Compound  Space group  Functional  Formation energy [eV per atom]
KGaGe  P-6m2  r²SCAN  -0.29
orthorhombic HgBePO₄  Pna2₁  r²SCAN  -2.17
rhombohedral La-Rh-Au compound La₃Rh₇Au₂  R3̄m  r²SCAN  -0.61
rhombohedral La-Mg-Zn-Ga compound LaMg₂Zn₂Ga₂  R3̄m  r²SCAN  -0.42
hexagonal GaPo  P6̄m2  r²SCAN+rVV10  -0.24
monoclinic cesium neptunium oxide (CsNpO₄)  P2₁/c  r²SCAN  -2.64
cubic cobalt indium antimonide (CoInSb)  F4̄3m  r²SCAN  0.03
tetragonal Sc-Sn-Bi compound Sc₅SnBi₄  I4/m  r²SCAN+rVV10  -0.78
YCo3Ga2  P6/mmm  r²SCAN  -0.31
SrRhPdP2  I-4m2  r²SCAN  -0.90
AgAuSe2  C2/m  r²SCAN  -0.14
hexagonal V₂CSe  P6₃/mmc  r²SCAN  -0.65
BiBS3O12  C2/c  r²SCAN  -1.55
triclinic mercury indium gallium chloride (HgIn₂Ga₂Cl₆)  P1̄  r²SCAN+rVV10  -1.03
monoclinic potassium strontium uranium telluride (K₂SrUTe₄)  P2/m  r²SCAN+rVV10  -1.42
tetragonal manganese palladium antimonide (Mn₃Pd₁₂Sb)  P4/mmm  r²SCAN  -0.37